Computed values

Q: What does HSE06 give for BaV2F12 in No. 166?
A: The net magnetic moment μ is 0.00 μB per atom.

Task: estimate the r2SCAN result for Sr3PtTe4 in No. 11.
Answer: V/N 35.6 Å3/atom

Task: estimate the r2SCAN+U result for Fe2W2O9 in No. 15.
Answer: shear modulus of elasticity 56 GPa and Young's modulus 135 GPa

Q: What does r2SCAN give for SnGe2Sb in No. 74?
A: The E_form is 0.05 eV per atom.